Task: estimate the TM result for YZr2Rh4Zn in #166 (remark: doubtful: it includes the strain energy of another functional's geometry).
Answer: formation energy from the elements -0.70 eV per atom

Task: estimate the OFR2 result for Co4CdIn3 in #123 (remark: doubtful: it includes the strain energy of another functional's geometry).
Answer: formation energy from the elements 0.19 eV per atom

Q: What does SevenNet-l3i5 (machine-learned potential) give for Ca3AlO4F in I4/mcm?
A: The formation energy from the elements is -3.12 eV per atom.

Task: estimate the RPA@r²SCAN result for lithium niobate in #160.
Answer: formation energy from the elements -2.60 eV per atom
Measurements on LiNbO3 (R3c) find a formation enthalpy of -1338 kJ/mol.

Task: estimate the PET-OMat-S (machine-learned potential) result for YZn2Ga2 in #139.
Answer: formation energy from the elements -0.41 eV per atom

Task: estimate the HSE06 result for NbIr2 in #191.
Answer: formation energy from the elements -0.34 eV per atom

Q: What does PET-OMat-S (machine-learned potential) give for Mo5Ru3Ni2 in #8?
A: The formation energy from the elements is 0.10 eV per atom.

Q: What does MACE-MPA-0 (machine-learned potential) give for Ca2AgCuAs2 in #187?
A: The formation energy from the elements is -0.74 eV per atom.

Q: What does r2SCAN give for FeCoNi2 in #47 (remark: doubtful: it includes the strain energy of another functional's geometry)?
A: The formation energy from the elements is -0.08 eV per atom.

Task: estimate the PET-OMAD-S (machine-learned potential) result for Cd2Sn2AsSb3 in C2.
Answer: formation energy from the elements -0.01 eV per atom

Q: What does r2SCAN give for TaVPd10 in #12?
A: The formation energy from the elements is -0.33 eV per atom.

Q: What does SCAN give for LuSbO4 in I41/amd?
A: The formation energy from the elements is -2.43 eV per atom.

Task: estimate the r²SCAN+D3(BJ) result for C6H4F4Br2As2 in #2.
Answer: formation energy from the elements -0.39 eV per atom

Q: What does SevenNet-l3i5 (machine-learned potential) give for CaSn2O5 in #15?
A: The formation energy from the elements is -1.93 eV per atom.

Task: estimate the PET-MAD-S 1.6 (machine-learned potential) result for AgSn in #166.
Answer: formation energy from the elements 0.13 eV per atom

Q: What does r2SCAN give for ZrGaAl2 in P4/mmm?
A: The formation energy from the elements is -0.50 eV per atom.

Q: What does r²SCAN+rVV10 give for As2TeSeBr2 in #6?
A: The formation energy from the elements is -0.36 eV per atom.

Q: What does MS0 give for Ba2N6BrCl in #6 (remark: doubtful: it includes the strain energy of another functional's geometry)?
A: The formation energy from the elements is -0.92 eV per atom.

Task: estimate the MACE-MPA-0 (machine-learned potential) result for MgRuAgIn in #111.
Answer: formation energy from the elements -0.07 eV per atom

Q: What does rev-vdW-DF2 give for TaMo3Se8 in #44?
A: The formation energy from the elements is -0.71 eV per atom.

Task: estimate the LDA result for TiNi5 in #65 (remark: doubtful: it includes the strain energy of another functional's geometry).
Answer: formation energy from the elements -0.33 eV per atom

Task: estimate the r2SCAN result for CaMg2Co in #63.
Answer: formation energy from the elements 0.18 eV per atom

Q: What does r²SCAN+rVV10 give for BaCa3Pt6Cu2 in R3m?
A: The formation energy from the elements is -0.79 eV per atom.

Task: estimate the TM result for Sn5Si4C3 in Pm (remark: doubtful: it includes the strain energy of another functional's geometry).
Answer: formation energy from the elements 0.45 eV per atom